Calculated properties

[PBEsol on HSE06 geometries] alpha-Al2O3 [R-3c], C on Al's site, charge +2, spin 1/2, about C1 symmetry: net spin on all the Al atoms = -0.01 electrons, net spin on all the C atoms = 0.00 electrons, net spin on all the O atoms = 1.01 electrons